Computed values

| Crystal | Case | Theory | Remark | Result |
|---|---|---|---|---|
| H–Sb pair (neutral atoms, isolated) | collision: head-on, energy: CM frame, electronic state: lowest found | scalar-relativistic PBE0 | not checked against measurements | distance of closest approach at 1000 eV 0.204 Å; distance of closest approach at 3000 eV 0.109 Å |
| K–Hg pair (neutral atoms, isolated) | collision: head-on, energy: CM frame, electronic state: lowest found | scalar-relativistic r2SCAN | not checked against measurements | distance of closest approach at 1000 eV 0.632 Å; distance of closest approach at 3000 eV 0.4443 Å |
| Ag–Te pair (neutral atoms, isolated) | collision: head-on, energy: CM frame, electronic state: lowest found | scalar-relativistic PBE0 | not checked against measurements | distance of closest approach at 1000 eV 0.723 Å; distance of closest approach at 3000 eV 0.523 Å |
| Cl–Re pair (neutral atoms, isolated) | collision: head-on, energy: CM frame, electronic state: lowest found | scalar-relativistic ωB97M-V | not checked against measurements; lacks spin-orbit coupling, which matters here | distance of closest approach at 1 eV 1.740 Å; distance of closest approach at 3 eV 1.673 Å; distance of closest approach at 10 eV 1.528 Å; distance of closest approach at 30 eV 1.322 Å; distance of closest approach at 100 eV 1.062 Å |
| O–Re pair (neutral atoms, isolated) | collision: head-on, energy: CM frame, electronic state: lowest found | scalar-relativistic CCSD(T) | not checked against measurements; lacks spin-orbit coupling, which matters here | distance of closest approach at 1 eV 1.319 Å; distance of closest approach at 3 eV 1.283 Å; distance of closest approach at 10 eV 1.197 Å; distance of closest approach at 30 eV 1.061 Å; distance of closest approach at 100 eV 0.864 Å |
| B–Ne pair (neutral atoms, isolated) | collision: head-on, energy: CM frame, electronic state: lowest found | scalar-relativistic LDA | not checked against measurements | distance of closest approach at 1000 eV 0.2218 Å; distance of closest approach at 3000 eV 0.1201 Å |
| an isolated pair of neutral Y and Ba atoms | lowest electronic state found, head-on collision, by centre-of-mass energy | scalar-relativistic Hartree-Fock | not checked against measurements | distance of closest approach at 1 eV 2.703 Å; distance of closest approach at 3 eV 2.382 Å; distance of closest approach at 10 eV 1.993 Å; distance of closest approach at 30 eV 1.653 Å; distance of closest approach at 100 eV 1.295 Å; distance of closest approach at 300 eV 0.987 Å |
| Mg–Nb pair (neutral atoms, isolated) | collision: head-on, energy: CM frame, electronic state: lowest found | scalar-relativistic r2SCAN | not checked against measurements | distance of closest approach at 1000 eV 0.4996 Å; distance of closest approach at 3000 eV 0.3275 Å |